{"formula": "Ti-doped (11-21)[1-100] symmetric tilt GB in hcp Ru", "case": "one solute atom per 0.84 nm²", "xc": "RPBE", "remark": "the same calculation in r2SCAN missed its lab check", "segregation energy at the most stable site, relative to a substitutional site in bulk Ru (negative = favorable segregation) [eV]": -0.39}
{"formula": "Cl-transfer step from adsorbed SiH3Cl to the W(110) surface, SiH3Cl* → SiH3* + Cl*", "xc": "rev-vdW-DF2", "remark": "not checked against measurements", "ΔE of reaction with adsorbates at infinite separation [eV]": -0.81}
{"formula": "dissociation step SiFCH3(a) → CH3(a) + SiF(a) on the Si-terminated (10-11) slab of hexagonal MoSi2", "xc": "harmonic transition-state theory on optB88-vdW//rev-vdW-DF2", "remark": "the same calculation in rev-vdW-DF2 missed its lab check on barriers", "log₁₀ of the forward rate constant kf (s⁻¹) at 200 °C": 0.1, "log₁₀ of the forward rate constant kf (s⁻¹) at 300 °C": 2.2, "log₁₀ of the forward rate constant kf (s⁻¹) at 400 °C": 3.7, "log10 of the reverse rate constant in s⁻¹ at 300 °C, per site at unit coverages": 2.2}
{"formula": "conversion of N2H4* and Cl* to NH2NH* and HCl* on the mixed Mo–N termination of β-Mo2N(001)", "xc": "optB88-vdW//rev-vdW-DF2", "remark": "not checked against measurements", "ΔE of reaction with adsorbates at infinite separation [eV]": 1.33}